Calculated properties

Compound & Method & Remark & Result \\
\hline
AlSb(110)–Sm interface & r2SCAN with HSE06 band edges & this method failed a lab check: a barrier's change between two contacts on one III–V crystal; this method failed a lab check: a barrier's change between two nitrides or other such compounds on Si or Ge; 4f levels left out & n-SBH 1.00 eV; p-SBH 0.570 eV \\
P-3m1 SnS2(0001) on P63mc ZnO(0001)A & r2SCAN+rVV10 with HSE06 band edges & - & valence band lineup (film measured from the substrate) 0.707 eV; conduction band lineup (film measured from the substrate) 0.468 eV \\
perovskite YScO3(100) covered by hexagonal Ti(0001) & r2SCAN+rVV10 & - & minimum interfacial distance 1.90 angstrom; interface dipole Δ 2.24 eV \\
palmierite-type Ba3P2O8(0001) covered by α2-Ti3Al(0001) & r2SCAN+rVV10 & this method failed a lab check: work of separation & separation work 0.921 J m⁻² \\